Simulation summary

formula & system & method & remark & result \\
\hline
gaseous MnCp(CO)(CNMe) & name: carbonyl(cyclopentadienyl)(methyl isocyanide)manganese & binary-encounter-Bethe (BEB) theory on Hartree-Fock orbitals with an ωB97M-V threshold & not checked against measurements; a ground state's spin is unsure & total EI cross section (50 eV) 21.1 Å²; total EI cross section (70 eV) 22.8 Å²; total EI cross section (100 eV) 22.7 Å²; total EI cross section (200 eV) 18.7 Å²; total EI cross section (500 eV) 11.4 Å²; total EI cross section (1000 eV) 7.03 Å² \\
B1 MgO in which 2 Mg atoms are replaced by Ti and 4 more by Li, in 16 formula units & lowest-energy arrangement among those sampled, no residual stress, space group C2/m, pseudocubic axes a ≤ b ≤ c, single domain, 0 K, constant-strain conditions & GGA-PBEsol & not checked against measurements; r2SCAN+rVV10 misses the rise in permittivity seen in real (Be,Mg)O films & large-signal permittivity along c over ±1 MV/cm 16.5; induced polarization ΔP_c (E ∥ c, 1 MV/cm) 1.38 μC/cm2; energy storage density at 1 MV/cm along c 0.69 J/cm³ \\
pristine Ni(111) & ordered monolayer of the thiol C6HF5S (R-SH → RS* + ½ H2, R = pentafluorophenyl), coverage 2.75 molecules nm⁻², 1 per surface cell & r2SCAN+rVV10 on rev-vdW-DF2 geometries & not checked against measurements; a lower structure may have been missed & energy change per molecule on reaction of the gas with the uncoated surface (negative if energy is released) -2.17 eV \\
reaction Ni(iPr-dad)2* → Ni(iPr-dad)* + iPr-dad* on Al/Ni-terminated NiAl(110) precovered with 21.9 Ni per nm² & 1.64 nm² cell, iPr-dad: 1,4-diisopropyl-1,4-diazabutadiene & rev-vdW-DF2 & this method missed its lab check on clean surfaces' barriers; the barrier may be far too high, as the path may not begin at the reactant's lowest pose; the program warned about an electronic state; DFT didn't follow the whole path & forward activation barrier from the adsorbed reactant 0.94 eV; apparent activation energy relative to the gas-phase reactant -1.90 eV \\